Crystal; Symmetry; Case; Theory; Remark; Result
Cl2 Fr1 K1; #166; -; DFT (PBEsol); -; "elastic tensor component C33 24.10 GPa; elastic tensor component C44 12.30 GPa; Hill-averaged Poisson ratio 0.291; polycrystalline longitudinal sound velocity 2.623 km s⁻¹; polycrystalline shear wave velocity 1.424 km s⁻¹; θD from the mean sound velocity 142.5 K"
P3 Y2 Zr1; #139; -; PET-OMat-S (machine-learned potential); -; "elastic tensor component C44 44.62 GPa; Hill-averaged Poisson ratio 0.237; polycrystalline longitudinal sound velocity 6.166 km s⁻¹; polycrystalline shear wave velocity 3.621 km s⁻¹; θD from the mean sound velocity 432.3 K"
Fe3 Ge1 Sn2; #191; As incorporated on the Ge sublattice (As_{Ge}), site fraction 1/6; MACE-MPA-0 (machine-learned potential); not the ground state; substitution energy 0.0 eV
MgZn2P2; -; (11-20) film, about 8 Å thick (on the ordered crystal's own axes), with Cd for the outermost Zn; DFT (r2SCAN); -; IP 4.5 eV
Mg1 N2 Zr1; #166; -; DFT (LDA); -; computed bandgap energy 1.0 eV
ZrMnP; Pnma; Hf substituting for Zr, 25% Hf; hybrid DFT (HSE06); -; "density of states within about 0.4 eV of the Fermi energy 0.361 states/eV per atom; spin polarization near EF -1.68 %; total magnetization of the cell 9.296 Bohr magnetons; maximum site-projected spin moment 3.017 Bohr magnetons"
K4NaAt5; R-3m; (11-20) surface, 7.5 Å film; r2SCAN+rVV10; -; computed direct band gap 3.193 eV
yttrium hexaboride; #221; (110) facet, 8.6 Å thick film; HISS; -; density of states within about 0.2 eV of the Fermi energy 0.204 states/eV per atom
Co4 Pd1 Sc5; #123; (110) facet, 6.5 Å thick film; vdW-DF2; doubtful: it includes the strain energy of another functional's geometry; surface energy γ 1.5 J m⁻²
V1 W1; #221; neutral B interstitial (B_{i}), W-rich case, periodic cell with 32 atoms; PET-OMAD-S (machine-learned potential); -; formation enthalpy 0.8 eV
Pb3 Se1 Te2; #129; (100) facet, 11.3 Å thick film; hybrid DFT (HSE06); -; computed direct band gap 1.173 eV
SrNiCu2; R-3m; -; DFT (r2SCAN); -; "density of states within about 0.2 eV of the Fermi energy 0.470 states/eV per atom; Fermi-surface average of vF 5.168 10⁵ m/s"
W3Mo3Ni2; P4mm; neutral W vacancy (next to 4 Mo, 4 Ni and 4 W), 32-atom cell; BLYP; -; density of states within about 0.4 eV of the Fermi energy 0.914 states/eV per atom
Ga5 N1 Sr6; #167; neutral vacancy on the Sr sublattice (V_{Sr}), 24-atom supercell, referenced to the pure elements; DFT (r2SCAN); -; formation enthalpy 1.7 eV
Fe7 Ni2; -; thin film exposing the (0001) face, around 7 Å thick, {111} surface in the parent cubic setting, substitutional Co on the outermost Fe sites; DFT (LDA); -; work function 4.7 eV
Cu7 Zn2; -; thin film exposing the (10-10) face, ~12 Å thick; rev-vdW-DF2; -; work function 5.0 eV